DFT results

Compound; Case; Method; Remark; Result
amorphous phase of In-Ga-Zn-O with 10:1:1 cation stoichiometry; "In atom (bonded to 5 O; 3.59 Å from the defect) at an O vacancy (charge 0; the missing O was bonded to 2 In and 1 Ga; nearest metals Ga at 1.8 Å, In at 2.1 Å, In at 2.6 Å, In at 3.1 Å and In at 3.2 Å)"; HSE06 on r²SCAN geometries; "such values missed their lab check, which had only other elements; a learned potential made the glass; it may ionize in a larger cell; the sign means little, as η is near 1"; ¹¹⁵In NQCC (C_Q) 137 MHz
reaction Ru(Me-amd)* + H* → Ru* + HMe-amd* on Ru/Si-terminated CsCl-type RuSi(110); HMe-amd: N,N'-dimethylacetamidine, Me-amd: N,N'-dimethylacetamidinate; optB88-vdW//rev-vdW-DF2; this method puts whole depositions too far uphill; reaction energy with each species adsorbed separately 0.57 eV